Simulation summary

At the PBE level, W2Cr2PN3 (space group P3m1) (remark: doubtful) shows an energy of mixing from WCrN2 and WCrP2 in the P3m1 structure of 108.4 meV/atom. At the PBE level, W2Cr2P3N (space group P3m1) (remark: doubtful) shows an energy of mixing from WCrN2 and WCrP2 in the P3m1 structure of 152.5 meV/atom.